Computed values

[HSE06@PBE] Na4H3F in Pm-3m, +0.5% uniaxial strain along [110]: computed band gap = 4.94 eV